Computed values

formula	symmetry	system	method	DOS within ~0.4 eV of EF [states/eV per atom]
C15 NbCr2	Fd-3m	Ir substituting for Cr, 1 in 16	DFT (PBEsol)	1.196